Calculated properties

Calculations on a K_{Zr} center in ordered Hf₀.₅Zr₀.₅O₂ (space group P2₁, monoclinic) (alloy with ordered site occupancies) with HSE06 (remark: a charge may not be stable) yield an emission width at 300 K (electron capture at charge -2) of 0.83 eV.
With HSE06 on r2SCAN geometries, we obtain for In on Si's site at the Si core of the Lomer edge dislocation in SiC (space group F-43m) (Burgers vector 1/2⟨110⟩, line along ⟨110⟩, glide plane (001), core structure: 5/7 ring, one defect per 12.3 Å of line) (remark: the same calculation in r2SCAN missed its lab check in Si; the crystal between the cell's cores is strongly sheared) a binding energy to the dislocation (positive if they attract, charge -1) of 1.74 eV and a binding energy to the dislocation (positive if they attract, charge 0) of 2.03 eV.
Calculations on the reaction N-H* + N-SiHCl2* → (N)2SiHCl* + HCl (later ligand exchange; following N-H* + SiHCl3 → N-SiHCl2* + HCl; the grafted Si is bonded to one NH of the surface) on β-Si₃N₄(0001) surface with 6.0 NH₂/nm² and 6.0 NH/nm² (in-plane supercell area 1.50 nm²) with HSE06-D3(BJ)//r2SCAN+rVV10 (remark: r2SCAN+rVV10 missed its lab check on barriers; a higher saddle may lie on the way; the saddle covers only a later part of the step; the saddle covers only part of the step) yield a reverse barrier (from the adsorbed products) of 0.35 eV.
With r2SCAN with half a core hole, we obtain for an O atom (neighbours Ga at 1.95 Å (which has 4 O), Zn at 1.98 Å (4 O), In at 2.14 Å (5 O), In at 2.27 Å (6 O)) in amorphous oxide with a metal composition of In:Ga:Zn = 5:1:6 (melt-quench model no. 6, without defects, 1 eV smearing, energy calibration from the experimental ZnO peak position) (remark: not checked against measurements; a learned potential made the glass) a peak cross-section of the O K-edge absorption (1st of 3 peaks) of 0.98 Mb, a peak cross-section of the O K-edge absorption (2nd of 3 peaks) of 1.16 Mb and a peak cross-section of the O K-edge absorption (3rd of 3 peaks) of 1.08 Mb.